{"compound": "YNi3", "space_group": "R-3m", "method": "DFT-r2SCAN", "hyperbolic window width [eV]": 0.00, "avg. Im ε_inter for λ from 800 to 2500 nm": 52}
{"compound": "SrCu6Ga4", "space_group": "P-6m2", "method": "DFT-r2SCAN", "hyperbolic window width [eV]": 0.00, "avg. Im ε_inter for λ from 800 to 2500 nm": 47}
{"compound": "Zr2RhGa8", "space_group": "P4/mmm", "method": "DFT-r2SCAN", "hyperbolic window width [eV]": 0.00, "avg. Im ε_inter for λ from 800 to 2500 nm": 39}
{"compound": "Bi4InSr2", "space_group": "#139", "method": "r2SCAN+rVV10", "hyperbolic window width [eV]": 0.07, "avg. Im ε_inter for λ from 800 to 2500 nm": 31}
{"compound": "SnIn2Mg9", "space_group": "#123", "method": "DFT-r2SCAN", "hyperbolic window width [eV]": 0.00, "avg. Im ε_inter for λ from 800 to 2500 nm": 37}
{"compound": "AuPd2Si4", "space_group": "#166", "method": "DFT-r2SCAN", "hyperbolic window width [eV]": 0.00, "avg. Im ε_inter for λ from 800 to 2500 nm": 33}
{"compound": "Bi3SnAu4Ba2", "space_group": "#115", "method": "r2SCAN+rVV10", "hyperbolic window width [eV]": 0.00, "avg. Im ε_inter for λ from 800 to 2500 nm": 26}
{"compound": "Pt3TiY2Si4", "space_group": "#115", "method": "DFT-r2SCAN", "hyperbolic window width [eV]": 0.01, "avg. Im ε_inter for λ from 800 to 2500 nm": 30}
{"compound": "NiTeS", "space_group": "#156", "method": "r2SCAN+rVV10", "hyperbolic window width [eV]": 0.00, "avg. Im ε_inter for λ from 800 to 2500 nm": 38}
{"compound": "Ga3InCu4La2", "space_group": "#115", "method": "DFT-r2SCAN", "hyperbolic window width [eV]": 0.00, "avg. Im ε_inter for λ from 800 to 2500 nm": 33}
{"compound": "Ca2HgSb", "space_group": "Amm2", "method": "r2SCAN+rVV10", "hyperbolic window width [eV]": 1.03, "avg. Im ε_inter for λ from 800 to 2500 nm": 3.8}
{"compound": "Ca3Zr2TaN6", "space_group": "C2/m", "method": "DFT-r2SCAN", "hyperbolic window width [eV]": 0.00, "avg. Im ε_inter for λ from 800 to 2500 nm": 0.62}